First-principles data

| Crystal | Space group | Theory | Result |
|---|---|---|---|
| ordered LaCuSn0.5Ge0.5 | P-6m2 | r2SCAN meta-GGA | average volume of lanthanum atoms by Bader partitioning 23.2 Å^3; average volume of copper atoms by Bader partitioning 18.8 Å^3; average volume of tin atoms by Bader partitioning 30.6 Å^3; average volume of germanium atoms by Bader partitioning 27.3 Å^3 |
| Ca2Zn4Ga3Al | P-4m2 | r2SCAN meta-GGA | average volume of calcium atoms by Bader partitioning 14.3 Å^3; average volume of zinc atoms by Bader partitioning 19.8 Å^3; average volume of gallium atoms by Bader partitioning 21.7 Å^3; average volume of aluminum atoms by Bader partitioning 14.6 Å^3 |
| Al1 Pd2 Zr1 | R-3m | r2SCAN meta-GGA | average volume of palladium atoms by Bader partitioning 21.7 Å^3; average volume of zirconium atoms by Bader partitioning 13.1 Å^3; average volume of aluminum atoms by Bader partitioning 10.0 Å^3 |
| C24H36N2O6 | P-1 | r²SCAN+rVV10 | average volume of carbon atoms by Bader partitioning 9.6 Å^3; average volume of hydrogen atoms by Bader partitioning 5.2 Å^3; average volume of oxygen atoms by Bader partitioning 17.2 Å^3; average volume of nitrogen atoms by Bader partitioning 13.3 Å^3 |
| F5 Mn1 Ra1 | P212121 | r²SCAN+U | average volume of radium atoms by Bader partitioning 26.7 Å^3; average volume of manganese atoms by Bader partitioning 7.6 Å^3; average volume of fluorine atoms by Bader partitioning 14.2 Å^3 |
| AgMgMnCl6 | P-31c | r²SCAN+U | average volume of silver atoms by Bader partitioning 18.2 Å^3; average volume of magnesium atoms by Bader partitioning 5.5 Å^3; average volume of manganese atoms by Bader partitioning 10.1 Å^3; average volume of chlorine atoms by Bader partitioning 27.8 Å^3 |
| NaCdAsO4 | Pnma | r2SCAN meta-GGA | average volume of sodium atoms by Bader partitioning 8.4 Å^3; average volume of cadmium atoms by Bader partitioning 15.3 Å^3; average volume of arsenic atoms by Bader partitioning 7.9 Å^3; average volume of oxygen atoms by Bader partitioning 16.0 Å^3 |
| Br8 Ge3 Pb1 | R-3m | r²SCAN+rVV10 | average volume of lead atoms by Bader partitioning 24.4 Å^3; average volume of germanium atoms by Bader partitioning 17.9 Å^3; average volume of bromine atoms by Bader partitioning 36.1 Å^3 |
| Eu1 O4 Sc2 | Fd-3m | r2SCAN meta-GGA | average volume of europium atoms by Bader partitioning 20.2 Å^3; average volume of scandium atoms by Bader partitioning 8.7 Å^3; average volume of oxygen atoms by Bader partitioning 15.0 Å^3 |
| Na2Si3O7·H2O | P21/c | r2SCAN meta-GGA | average volume of sodium atoms by Bader partitioning 9.1 Å^3; average volume of hydrogen atoms by Bader partitioning 2.3 Å^3; average volume of silicon atoms by Bader partitioning 2.8 Å^3; average volume of oxygen atoms by Bader partitioning 18.8 Å^3 |
| CsRbThCl6 | P-31c | r²SCAN+rVV10 | average volume of cesium atoms by Bader partitioning 38.9 Å^3; average volume of rubidium atoms by Bader partitioning 29.0 Å^3; average volume of thorium atoms by Bader partitioning 20.1 Å^3; average volume of chlorine atoms by Bader partitioning 37.3 Å^3 |
| At1 H2 Li1 | Cmcm | r²SCAN+rVV10 | average volume of lithium atoms by Bader partitioning 4.3 Å^3; average volume of hydrogen atoms by Bader partitioning 9.2 Å^3; average volume of astatine atoms by Bader partitioning 61.6 Å^3 |
| Na1 Se4 Tl2 U1 | P2/m | r²SCAN+rVV10 | average volume of sodium atoms by Bader partitioning 9.3 Å^3; average volume of thallium atoms by Bader partitioning 30.6 Å^3; average volume of uranium atoms by Bader partitioning 20.2 Å^3; average volume of selenium atoms by Bader partitioning 34.2 Å^3 |
| O8 Rb2 V3 | P4bm | r²SCAN+U | average volume of rubidium atoms by Bader partitioning 26.7 Å^3; average volume of vanadium atoms by Bader partitioning 7.9 Å^3; average volume of oxygen atoms by Bader partitioning 18.1 Å^3 |
| O4 S1 Zn1 | F-43m | r2SCAN meta-GGA | average volume of zinc atoms by Bader partitioning 10.8 Å^3; average volume of sulfur atoms by Bader partitioning 3.3 Å^3; average volume of oxygen atoms by Bader partitioning 17.4 Å^3 |
| Bi2 La3 Sb1 | Immm | r²SCAN+rVV10 | average volume of lanthanum atoms by Bader partitioning 25.0 Å^3; average volume of bismuth atoms by Bader partitioning 47.1 Å^3; average volume of antimony atoms by Bader partitioning 46.0 Å^3 |